Computed values

formula, symmetry, case, method, theoretical smallest direct gap [eV]
BaSrZr2O6, Amm2, -0.75% uniaxial strain along [010], PBE0@PBE, 6.103
InGa₇Se₇S, "P3m1, No. 156", shear strain of +0.75% between the [11̄00] and [0001] directions, HSE06@PBE, 1.611